1. ZrPd₇As₂(100) slab (I4/mmm, tetragonal), t_film = 8.1 Å: DFT-PBEsol surface energy per unit area 1.45 J/m2
2. Hf₃PTe₃(010) slab (P2₁/m, monoclinic), t_film = 5.7 Å: SevenNet-0 (machine-learned potential) surface energy per unit area 0.84 J/m2
3. Cu₂AlBSe₄(100) slab (I4̄, tetragonal), t_film = 5.4 Å: DFT-PBEsol (remark: doubtful: the cells may differ in a second way, such as a distortion that only some of them made, so their differences needn't come from the stated change) surface energy per unit area 0.76 J/m2
4. Cs₂ReFBr₅(100) slab (I4mm, tetragonal), t_film = 11.2 Å: r2SCAN+D3(BJ) (remark: not the ground state) surface energy per unit area 0.19 J/m2
5. Ca4IrZn (C2/c), (001) surface, 5.5 Å film: GAM (remark: doubtful: it includes the strain energy of another functional's geometry) surface energy per unit area 0.63 J/m2
6. MgPb₃S₂Se₂(101̄0) slab (R3̄m, rhombohedral), t_film = 5.9 Å: DFT-HSE06 surface energy per unit area 0.38 J/m2
7. Ba₃Ge₄(100) slab (Immm, orthorhombic), t_film = 4.2 Å: DFT-r2SCAN surface energy per unit area 0.54 J/m2
8. IrNiSi (F-43m), (110) surface, 15.4 Å film: PET-OMat-S (machine-learned potential) surface energy per unit area 2.01 J/m2
9. BaSrZnP₂(100) slab (Cmc2₁, orthorhombic), t_film = 4.2 Å: PET-MAD-S 1.6 (machine-learned potential) surface energy per unit area 0.70 J/m2
10. RhBi₂(001) slab (P2₁/c, monoclinic), t_film = 9.3 Å: DFT-HSE06 (remark: doubtful: it includes the strain energy of another functional's geometry) surface energy per unit area 0.78 J/m2
11. TaRuSi(010) slab (P2₁/m, monoclinic), t_film = 7.4 Å: DFT-r2SCAN surface energy per unit area 2.90 J/m2
12. Ca₄Pt₂Pd(101̄1) slab (R3̄m, rhombohedral), t_film = 8.3 Å: MS1 surface energy per unit area 0.87 J/m2